Simulation summary

We ran r2SCAN meta-GGA on MoGa3Al (space group R-3m) and found that its bulk modulus is 97 GPa.
When Ge$_2$Lu$_6$PtSi$_7$ (space group #6) is calculated with r2SCAN meta-GGA, the density is 8.56 g/cm³, the energy above competing phases is 51 meV/atom, the cohesive energy is 5.26 eV/atom and the states at Fermi level is 0.25 per eV per atom.
We ran r2SCAN meta-GGA on OsRuSi$_2$ (space group #4) and found that its net magnetic moment is 0.0 μB/atom.
We ran r2SCAN meta-GGA on the (101) surface of AgFO$_2$Ti (space group #140) and found that its ionization energy is 6.7 eV.
We ran r2SCAN+rVV10 on K2Li6HfTe6 (space group R-3) and found that its calculated least direct gap is 1.87 eV.
We ran r2SCAN meta-GGA on the (0001) surface of NNaS$_{25}$Ta$_4$Ti$_9$ (space group #143) and found that its surface energy is 0.1 J/m2.
When Ag$_2$In$_2$S$_3$Se (space group #5) is calculated with r2SCAN+rVV10, the formation energy is -0.5 eV/atom.
When BiScTh (space group #139) is calculated with r2SCAN+rVV10, the volume is 28 Å³/atom.
We ran r2SCAN meta-GGA on Ni7Pt25 (space group R-3m) and found that its bulk modulus is 247 GPa.
When the hydrogen interstitial (H$_{i}$) in BiK$_3$O (space group #8) is calculated with r2SCAN+rVV10, against HSE06's band edges, the defect's donor level, below the conduction-band bottom is 0.81 eV, the defect's acceptor level, above the valence-band top is 0.43 eV, the defect's deepest level, from the nearer band edge is 0.43 eV and the formation energy of interstitial H⁺ at the valence-band top is 0.58 eV.
When GdS$_6$ScSrZr (space group #26) is calculated with r2SCAN meta-GGA, the shear modulus is 32 GPa and the Young's modulus is 82 GPa.
We ran r2SCAN+rVV10 on the (100) surface of GeO$_6$Si$_2$ (space group #62) (against: GaAs) and found that its semilocal ionisation energy is 8.84 eV and its semilocal electron affinity is 4.09 eV.
When Sr4Pb4FeAl3V4O24 (space group P-43m) is calculated with HSE06 hybrid DFT, the largest atomic moment is 4.00 μB, the magnetisation is 0.00 T and the lead of parallel spins over the best other order is -25 meV per magnetic atom.
When P$_2$SrZn$_2$ (space group #164) is calculated with r2SCAN meta-GGA, the electronic permittivity by r2SCAN is 9.51.
When the (110) surface of Hf$_3$N$_4$O$_2$Ti (space group #73) is calculated with r2SCAN meta-GGA, the surface energy is 1.6 J/m2.
We ran r2SCAN+rVV10 on CsGaSe2-mC64 (space group C2/c) and found that its formation energy is -1.2 eV/atom.
We ran r2SCAN meta-GGA on O$_{41}$Te$_{20}$ (space group #1) and found that its formation energy is -1.0 eV/atom.
When CoLu$_3$ (space group #62) is calculated with r2SCAN meta-GGA, the density is 10.47 g/cm³, the energy above competing phases is 9 meV/atom, the cohesive energy is 4.52 eV/atom and the states at Fermi level is 0.94 per eV per atom.
We ran HSE06 hybrid DFT on S$_{17}$Se$_6$Zn$_{24}$ (space group #6) and found that its calculated least direct gap is 2.65 eV.
We ran HSE06 hybrid DFT on Rb$_2$SnTe$_3$ (space group #12) and found that its calculated band gap is 1.3 eV.
We ran r2SCAN+rVV10 on the (10$\bar{1}$) surface of CrGdSc$_{22}$Se$_{24}$Te$_{12}$ (space group #6) and found that its surface energy is 0.6 J/m2.
We ran r2SCAN+rVV10 on AlBaIr (space group #129) and found that its mean surface energy of the equilibrium shape is 0.54 J/m², its share of the equilibrium shape on its main form of face is 66 %, its flatness of the equilibrium shape is 3.76, its elongation of the equilibrium shape is 1, its sphericity of the equilibrium shape is 0.69 and its formation energy of a 5 nm particle is -0.428 eV per atom.
We ran the study of doping limits (r2SCAN+rVV10, against HSE06's band edges) on AgGa$_5$Se$_8$ (space group #81) and found that its p-type doping limit above the valence-band top is 0.53 eV, its n-type doping limit below the conduction-band bottom is 0.42 eV and its lower doping limit is 0.42 eV.
When Ag$_3$CrF$_6$ (space group #15) is calculated with r2SCAN meta-GGA, the shear modulus is 13 GPa and the Young's modulus is 36 GPa.